1. an O vacancy near the interface of monoclinic HfO2(001) on amorphous SiO2, 3.5 Å into the monoclinic HfO2 from interface 2, at a site bonded to 3 Hf: r2SCAN meta-GGA (remark: one site in one model; shallow levels aren't counted; the defect moves or rebonds away from this site; a nearby site is lower; a lower state of another sort isn't counted) stable charge q for E_F at the VBM of monoclinic HfO₂ 2 e, lowest-formation-energy charge state for E_F at the conduction band edge of m-HfO₂ -1 e